Calculated properties

[HSE06 ΔSCF on r2SCAN+rVV10 geometries] a-HfO2 with F coverage of 6.7 nm⁻², surface Hf atom (bonded to 3 O and 3 F, and to S of the adsorbate; 2.7 Å below the adsorbate-free surface's top heavy atom) beside intact adsorbed H2S, coverage 0.84 per nm² (remark: its lab check passed, but had no case like this; one small patch, and a learned potential made the glass; the surface is metastable, as it has a lower form; its calibration, in a metal, may not carry over; less sure for a transition metal in a compound): E_B(Hf 4f7/2) (adsorbate-free surface E_vac = 0, calibrated to one experimental line) = 22.60 eV